## CdGaInO4 (#74), neutral Cd vacancy, 28-atom cell, from the pure elements
DFT-PBEsol results
remark: doubtful: it includes the strain energy of another functional's geometry
formation energy: 5.70 eV